Calculated properties

According to HSE06-D3(BJ)//r2SCAN+rVV10 with a ωB97M-V cluster correction, the etch step (*Si)2GeCl2 + Cl2(g) → (*Si)GeCl3 + *SiCl (Cl2 breaking the Ge-Si back bond; once the site has reacted with 1 Cl2; Ge in place of the reacting Si atom) on dimer-reconstructed Si(100)-(2×1) surface with each dimer atom capped by one Cl (1.18 nm^2 surface supercell) (remark: not checked against measurements; includes the strain of a crowded layer) has an adsorption energy before reaction (negative if bound) of -0.17 eV and a reaction energy (from the separated reactants to the product) of -2.37 eV.